Computed values

| crystal | symmetry | system | functional | remark | result |
|---|---|---|---|---|---|
| Ru(Me-amd)2(CO)2 adsorbed on Al-terminated RuAl(100) precovered with 22.3 Ru per nm² | - | 1.61 nm² cell, Me-amd: N,N'-dimethylacetamidinate | RPBE//rev-vdW-DF2 | the same calculation in rev-vdW-DF2 missed its lab check on clean surfaces; an adsorbed state may be short-lived; the search may have missed a lower arrangement of the layer; it binds differently on the clean surface | adsorption energy difference from the bare surface (positive if weaker) -2.80 eV |
| tetragonal SrTiO3 | I4/mcm | Pd on Ti's site, net spin 1 μB at charge -1 and 2 μB at charge -2 | HSE06 + one-dimensional multiphonon theory | the carrier changes its orbital on the way; depends on the cell's size; may include a distortion of the host itself; from an extrapolated curve; other routes probably dominate; such values missed their lab check badly, and real capture can be far faster | hole capture cross-section σp at 300 K via direct multiphonon emission, defect charge q = -2 before capture 2.1e-18 cm²; hole capture cross-section σp at 150 K via direct multiphonon emission, defect charge q = -2 before capture 1.3e-18 cm²; hole capture cross-section σp at 450 K via direct multiphonon emission, defect charge q = -2 before capture 4.4e-18 cm²; hole trapping coefficient at 300 K via direct multiphonon emission, trap charge state -2 prior to capture 1.4e-11 cm³/s; Ea of the hole-capture cross-section σp(T) around 300 K (initial charge state q = -2) 0.04 eV |